Calculated properties

r2SCAN+rVV10 run on B₆S (space group No. 53) finished: D_calc = 2.56 g/cm³, formation energy with respect to competing phases = -113 meV/atom, energy of cohesion = 6.16 eV/atom